Formula	Space group	System	Functional	Remark	Result
α-alumina	#167	Ca-Si pair (CaAl–SiAl), charge -1, spin 1/2, about C1 symmetry, nucleus: O with 1 Si at 1.72 Å and 3 Al at 1.90 to 2.06 Å, 1.72 Å from the atom with the most spin	hybrid DFT (HSE06)	this charge is never the stable one	isotropic ¹⁷O hyperfine coupling a -75.2 MHz; axial ¹⁷O hyperfine coupling b (A∥ = a + 2b) -6.40 MHz; quadrupole coupling eQVzz/h of ¹⁷O -2.79 MHz; field-gradient asymmetry η 0.78; net spin on the atom (in its Voronoi cell) 0.042 electrons; net s spin on the atom (in its PAW sphere) 0.008 electrons
A-lanthanum oxide	-	F-Sr pair (FO–SrLa), charge +1, spin 1/2, on the O site with 6 La at a mean 2.73 Å, about C1 symmetry, nucleus: O with 4 La at 2.36 to 2.52 Å, 2.98 Å from the atom with the most spin	hybrid DFT (HSE06)	a lower, rearranged state exists	isotropic ¹⁷O hyperfine coupling a -6.06 MHz; axial ¹⁷O hyperfine coupling b (A∥ = a + 2b) -8.58 MHz; quadrupole coupling eQVzz/h of ¹⁷O -1.44 MHz; field-gradient asymmetry η 0.36; net spin on the atom (in its Voronoi cell) 0.048 electrons; net s spin on the atom (in its PAW sphere) 0.001 electrons
monoclinic HfO2	P21/c	C on O's site next to Ca on Hf's site, charge 0, spin 1, on the O site with 3 Hf at a mean 2.08 Å, about C1 symmetry, nucleus: O with 1 C at 1.33 Å, 2 Hf at 2.11 to 2.80 Å and 1 Ca at 2.25 Å, 1.33 Å from the atom with the most spin	DD-PBE0 on HSE06 geometries	-	isotropic ¹⁷O hyperfine coupling a -11.8 MHz; axial ¹⁷O hyperfine coupling b (A∥ = a + 2b) 11.7 MHz; quadrupole coupling eQVzz/h of ¹⁷O -6.20 MHz; net spin on the atom (in its Voronoi cell) 0.273 electrons
hafnium silicate	#141	Y-H pair (Y_Hf–H_i), charge +1, spin 1/2, about C1 symmetry, nucleus: O with 1 Si at 1.60 Å, 1 Hf at 2.17 Å and 1 Y at 2.33 Å, 2.55 Å from the atom with the most spin	r2SCAN on HSE06 geometries	in a test radical the isotropic part was over 25% off the all-electron value	isotropic ¹⁷O hyperfine coupling a -4.99 MHz; axial ¹⁷O hyperfine coupling b (A∥ = a + 2b) -8.98 MHz
monoclinic ZrO2	P21/c	N on O's site next to Nb on Zr's site, charge +1, spin 1/2, on the O site with 3 Zr at a mean 2.09 Å, about C1 symmetry, nucleus: O with 3 Zr at 2.03 to 2.18 Å, 2.81 Å from the atom with the most spin	DD-PBE0 on HSE06 geometries	this charge is never the stable one	isotropic ¹⁷O hyperfine coupling a -8.74 MHz; axial ¹⁷O hyperfine coupling b (A∥ = a + 2b) -5.03 MHz; quadrupole coupling eQVzz/h of ¹⁷O -0.80 MHz; net spin on the atom (in its Voronoi cell) 0.029 electrons
beta-Ga2O3	C2/m	Hf on Ga's site next to Mg on Ga's site, charge +1, spin 1/2, on the Ga site with 6 O at a mean 2.00 Å and the Ga site with 6 O at a mean 2.00 Å, about C1 symmetry, nucleus: O with 3 Ga at 1.85 to 1.93 Å, 2.75 Å from the atom with the most spin	hybrid DFT (HSE06)	-	isotropic ¹⁷O hyperfine coupling a -5.51 MHz; axial ¹⁷O hyperfine coupling b (A∥ = a + 2b) -6.28 MHz; quadrupole coupling eQVzz/h of ¹⁷O 6.64 MHz; field-gradient asymmetry η 0.12; net spin on the atom (in its Voronoi cell) 0.033 electrons; net s spin on the atom (in its PAW sphere) 0.001 electrons
hexagonal germanium dioxide	-	Al-vacancy pair (AlGe–VO), charge 0, spin 1/2, about C1 symmetry, nucleus: O with 2 Ge at 1.74 to 1.76 Å, 1.76 Å from the atom with the most spin	PBEsol on HSE06 geometries	-	isotropic ¹⁷O hyperfine coupling a -76.0 MHz; axial ¹⁷O hyperfine coupling b (A∥ = a + 2b) -12.6 MHz; quadrupole coupling eQVzz/h of ¹⁷O -7.54 MHz; net spin on the atom (in its Voronoi cell) 0.082 electrons
cassiterite (tin dioxide)	-	Al-In pair (AlSn–InSn), charge -1, spin 1/2, about Cs symmetry, nucleus: O with 1 Al at 1.95 Å and 2 Sn at 2.05 to 2.06 Å, 2.68 Å from the atom with the most spin, mean of 2 alike	DD-PBE0 on HSE06 geometries	-	isotropic ¹⁷O hyperfine coupling a -3.85 MHz; axial ¹⁷O hyperfine coupling b (A∥ = a + 2b) -5.07 MHz; quadrupole coupling eQVzz/h of ¹⁷O 5.63 MHz; net spin on the atom (in its Voronoi cell) 0.026 electrons
HZO	#7	C-Sc pair (CO–ScHf), polar orthorhombic phase, Hf and Zr in alternate (001) planes, charge +2, spin 1/2, on the O site with 1 Hf and 2 Zr at a mean 2.11 Å, about C1 symmetry, nucleus: O with 1 C at 1.41 Å, 2 Zr at 2.19 to 2.35 Å and 1 Hf at 2.25 Å, 1.41 Å from the atom with the most spin	DD-PBE0 on HSE06 geometries	-	isotropic ¹⁷O hyperfine coupling a -6.55 MHz; axial ¹⁷O hyperfine coupling b (A∥ = a + 2b) -11.1 MHz; quadrupole coupling eQVzz/h of ¹⁷O -6.43 MHz; net spin on the atom (in its Voronoi cell) 0.065 electrons
quartz (silica)	#154	Ga-Ge pair (GaSi–GeSi), charge +1, spin 1, about C1 symmetry, nucleus: O with 2 Si at 1.59 to 1.64 Å, 4.09 Å from the atom with the most spin	PBEsol on HSE06 geometries	not a gapped ground state in this method	isotropic ¹⁷O hyperfine coupling a -2.78 MHz; axial ¹⁷O hyperfine coupling b (A∥ = a + 2b) -7.74 MHz; quadrupole coupling eQVzz/h of ¹⁷O -4.14 MHz; net spin on the atom (in its Voronoi cell) 0.095 electrons
MgO	Fm-3m	Au on Mg's site, charge 0, spin 1/2, about D4h symmetry, nucleus: O with 5 Mg at 1.93 to 2.10 Å and 1 Au at 2.36 Å, 2.36 Å from the atom with the most spin, mean of 2 alike	hybrid DFT (HSE06)	-	isotropic ¹⁷O hyperfine coupling a 10.5 MHz; axial ¹⁷O hyperfine coupling b (A∥ = a + 2b) 1.20 MHz; quadrupole coupling eQVzz/h of ¹⁷O 0.10 MHz; net spin on the atom (in its Voronoi cell) -0.013 electrons; net s spin on the atom (in its PAW sphere) -0.001 electrons; net p spin on the atom (in its PAW sphere) -0.010 electrons
C-type yttrium oxide	-	Ge-Ge pair (GeY–GeY), charge +1, spin 1/2, on the Y site with 6 O at a mean 2.28 Å and the Y site with 6 O at a mean 2.28 Å, about C1 symmetry, nucleus: O with 1 Ge at 1.85 Å and 3 Y at 2.36 to 2.47 Å, 1.85 Å from the atom with the most spin	PBEsol on HSE06 geometries	this charge is never the stable one	isotropic ¹⁷O hyperfine coupling a -32.1 MHz; axial ¹⁷O hyperfine coupling b (A∥ = a + 2b) -9.37 MHz; quadrupole coupling eQVzz/h of ¹⁷O -4.62 MHz; net spin on the atom (in its Voronoi cell) 0.063 electrons